First-principles data

Formula & Space group & Case & Theory & Remark & Specific surface energy [J m-2] \\
\hline
Ag5Al & P-3m1 & (11-20) surface, 8.7 Å film & PBEsol & - & 1.19 \\
(110)-oriented orthorhombic InAgAu2Y3Mg2 surface & Amm2, No. 38 & 3.8 Å thick & HSE06 & doubtful: it includes the strain energy of another functional's geometry & 1.23 \\
(110)-oriented tetragonal AuVNb2 surface & P4/mmm, No. 123 & 11.4 Å thick & CHGNet 0.3.0 (machine-learned potential) & - & 1.36 \\
(010)-oriented monoclinic Bi4AuPd surface & P2_1/c, No. 14 & 6.8 Å thick & HSE06 & doubtful: it includes the strain energy of another functional's geometry & 0.47 \\
(100)-oriented tetragonal IrMnSrP2 surface & I-4m2, No. 119 & 3.9 Å thick & r2SCAN & doubtful: it includes the strain energy of another functional's geometry & 0.88 \\
(100)-oriented orthorhombic AlFe2LaO6 surface & Imm2, No. 44 & 8.4 Å thick & HSE06 & - & 1.14 \\
Rb2NaMnF6 & I4/mmm & (100) surface, 5.9 Å film & PBEsol & - & 0.38 \\
(110)-oriented orthorhombic CuNi3Co6 surface & Amm2, No. 38 & 7.6 Å thick & EAM (force field) & - & 2.17 \\
(10-10)-oriented trigonal Rb2FrBr3 surface & P-3m1, No. 164 & 4.3 Å thick & PBEsol & - & 0.21 \\
(010)-oriented monoclinic Ga5PAs3Sb surface & Cm, No. 8 & 6.0 Å thick & HSE06 & - & 0.68 \\
(10-10)-oriented rhombohedral Pt3Ba surface & R-3m, No. 166 & 3.9 Å thick & HSE06 & doubtful: it includes the strain energy of another functional's geometry & 1.19 \\
(11-20)-oriented trigonal Sn2CaTe3 surface & P-3m1, No. 164 & 6.7 Å thick & LDA & doubtful: it includes the strain energy of another functional's geometry & 0.63 \\
(100)-oriented tetragonal MoWTa6 surface & I4/mmm, No. 139 & 11.4 Å thick & EAM (force field) & - & 2.05 \\
(100)-oriented tetragonal GaPtSi surface & P4/nmm, No. 129 & 10.2 Å thick & HISS & doubtful: it includes the strain energy of another functional's geometry & 1.33 \\
(110)-oriented tetragonal In4ZnCa5 surface & P4/mmm, No. 123 & 10.7 Å thick & LDA & doubtful: it includes the strain energy of another functional's geometry & 0.88 \\
(110)-oriented tetragonal Al3Sc5 surface & P4/mmm, No. 123 & 11.0 Å thick & HSE06 & doubtful: it includes the strain energy of another functional's geometry & 1.30 \\
K2MnCl4Br2 & I4/mmm & (101) surface, 22.6 Å film & PBEsol & - & 0.07 \\
(100)-oriented tetragonal Ga5MoSc2 surface & I4mm, No. 107 & 6.1 Å thick & HSE06 & doubtful: it includes the strain energy of another functional's geometry & 1.36 \\
(110)-oriented tetragonal Sc3Y2 surface & I4/mmm, No. 139 & 4.8 Å thick & PET-OMAD-S (machine-learned potential) & - & 0.87 \\
(100)-oriented monoclinic CoRh2Ir8 surface & C2/m, No. 12 & 13.2 Å thick & PET-OMat-S (machine-learned potential) & - & 2.71 \\
BaGa & I4/mmm & (100) surface, 3.7 Å film & r2SCAN+D4+SOC & doubtful: it includes the strain energy of another functional's geometry & 0.73 \\
HfTa2NbC4 & R3m & (11-20) surface, 4.8 Å film & HSE06 & doubtful: it includes the strain energy of another functional's geometry & 3.79 \\
TiCu4 & Pnma & (100) surface, 6.7 Å film & PET-MAD-S 1.6 (machine-learned potential) & - & 1.95 \\
Y3NiZn2Al3 & P-62m & (10-10) surface, 18.0 Å film & SevenNet-0 (machine-learned potential) & - & 1.02 \\